With r2SCAN, we obtain for MgBa₂AsP (Cmc2₁) an area of the smallest cell lattice-matched to 4H-SiC(0001) to within 2% of 156 Å² and an in-plane strain for the closest simple match to a 4H-SiC(0001) substrate of 24.8 %. Calculations on monoclinic rubidium tantalate (C2/m) with r2SCAN yield an area of the smallest cell lattice-matched to 4H-SiC(0001) to within 2% of 139 Å² and an in-plane strain for the closest simple match to a 4H-SiC(0001) substrate of 18.5 %. Calculations on Bi4Ta2O11 (P-1) with r2SCAN yield an area of the smallest cell lattice-matched to 4H-SiC(0001) to within 2% of 205 Å² and an in-plane strain for the closest simple match to a 4H-SiC(0001) substrate of 19.7 %.